First-principles data

r2SCAN gives triclinic C5H6Cl2GaN in P-1, #2 a band gap Eg neglecting spin-orbit coupling (r2SCAN) of 4.06 eV. r2SCAN+rVV10 gives monoclinic Tl3CrSe3 in P2_1/m, #11 a nearest-neighbour Cr–Se distance of 2.52 Å and a nearest-neighbour Tl–Se distance of 2.96 Å.